Computed values

When La2FeO2S2 in Pccm (bands: pbesol, kelvin: 600) is calculated with PBEsol+DMFT on the frontier bands at 600 K, the instantaneous local moment √⟨m_z²⟩ from DMFT for the frontier bands is 3.9 Bohr magnetons.